O12 Se3 W1 (C2, no. 5)
functional: RPA@r2SCAN
mixing enthalpy with respect to P6322 SeO3 and P6322 WO3: -20.33 meV atom⁻¹